Simulation summary

Compound & Symmetry & System & Theory & Remark & Result \\
\hline
HfGe₂ & C2/c & - & DFT-PBEsol & - & DOS within ~0.4 eV of EF 0.285 states/eV per atom \\
Mg₂ZrRh & F4̄3m & neutral magnesium vacancy defect (next to 4 Mg and 4 Zr), 32-atom supercell & HSEsol & - & DOS within ~0.4 eV of EF 0.554 states/eV per atom \\
NiNbP₂ & P6₃/mmc & niobium-site tantalum, substituted fraction x = 1/8 & r2SCAN-L & - & DOS within ~0.4 eV of EF 0.417 states/eV per atom \\
PtNi₃Si₂ & P4mm & silicon-site germanium (next to 5 Ni and 4 Pt), substituted fraction x = 1/8 & DFT-PBEsol & - & DOS within ~0.4 eV of EF 0.255 states/eV per atom \\
Ba₂SrCa & P4mm & barium-site magnesium (next to 8 Ba, 4 Ca and 2 Sr), substituted fraction x = 1/16 & DFT-r2SCAN & - & DOS within ~0.4 eV of EF 1.339 states/eV per atom \\
ZrTi2Pt9 & P4/mmm & Hf substituting for Ti, 1 in 4 & DFT-PBEsol & doubtful: the average over energy may be far from the value at the Fermi level itself, and can even change the other way & DOS within ~0.4 eV of EF 0.485 states/eV per atom \\
TaW₄S₉Te & R3m & - & r2SCAN+rVV10 & - & DOS within ~0.4 eV of EF 0.155 states/eV per atom \\
HfZrAs₂S₂ & C2 & - & BEEF-vdW & - & DOS within ~0.4 eV of EF 0.190 states/eV per atom \\
ScMnAsO & P4/nmm & scandium-site cadmium, substituted fraction x = 1/8 & DFT-PBEsol & - & DOS within ~0.4 eV of EF 0.396 states/eV per atom; spin polarization near the Fermi level -39.20 %; net spin magnetization integrated over the cell 13.16 μ_B; largest atomic spin magnetic moment 1.851 μ_B \\
Mo₃Zn & Pm3̄n & zinc-site aluminum, substituted fraction x = 1/8 & DFT-r2SCAN & - & DOS within ~0.4 eV of EF 0.626 states/eV per atom \\
Pd₂Au₂Al & I4/mmm & aluminum-site tin, substituted fraction x = 1/5 & DFT (LDA) & - & DOS within ~0.4 eV of EF 0.327 states/eV per atom \\
ScZr₂PdCu₂Al₃ & Amm2 & palladium-site gold, substituted fraction x = 1/4 & DFT-r2SCAN & - & DOS within ~0.4 eV of EF 0.570 states/eV per atom \\
Y₆Se₂S₃ & C2/m & yttrium-site hafnium (next to 6 S), substituted fraction x = 1/18 & DFT-r2SCAN & - & DOS within ~0.4 eV of EF 0.595 states/eV per atom \\
Ta₃Mo₃S₅NSe₆ & - & isolated sheet, dopants close together & r2SCAN+SOC & doubtful: the cells may differ in a second way, such as a distortion that only some of them made, so their differences needn't come from the stated change & DOS within ~0.4 eV of EF 0.369 states/eV per atom \\
AuCu2 & P63/mmc & neutral Cu vacancy (12-fold site), 36-atom cell & DFT-HSE06 & - & DOS within ~0.4 eV of EF 0.223 states/eV per atom \\
Cr₂Pt₉Cu & P4/mmm & chromium-site molybdenum, substituted fraction x = 1/8 & DFT-PBEsol & - & DOS within ~0.4 eV of EF 1.062 states/eV per atom; spin polarization near the Fermi level 36.19 %; net spin magnetization integrated over the cell 17.56 μ_B; largest atomic spin magnetic moment 2.643 μ_B \\